Calculated properties

| crystal | case | theory | result |
|---|---|---|---|
| adsorbate-free Cu(100) surface | ordered monolayer of the phosphonic acid C10H6F17O3P (R-PO(OH)2 → RPO3H* + ½ H2, R = 1H,1H,2H,2H-perfluorodecyl), Γ = 3.16 molecules nm⁻², 1/cell | rev-vdW-DF2 | number of gauche defects in the chains 0 per cell; average number of bonds anchoring the adsorbate to the surface 3 per molecule; mean bond length between adsorbate O and surface Cu 2.11 Å |
| adsorbate-free Ru(0001) surface | ordered monolayer of the phosphonic acid C12H27O3P (R-PO(OH)2 → RPO3* + H2, R = dodecyl), Γ = 3.17 molecules nm⁻², 1/cell | rev-vdW-DF2 | number of gauche defects in the chains 0 per cell; average number of bonds anchoring the adsorbate to the surface 3 per molecule; mean bond length between adsorbate O and surface Ru 2.06 Å |